Computed values

In2S2Se (space group I4_1md) was studied in TASK (remark: doubtful), where its hole eff. mass (directional harmonic avg.) equals 1.210 m_e.

Within B1WC, zinc-blende MgSe (space group F-43m) is found to have a calculated band-gap energy of 3.54 eV. When MgSe (F-43m) is measured, the band gap is 4.05 eV (zinc blende, 300 K).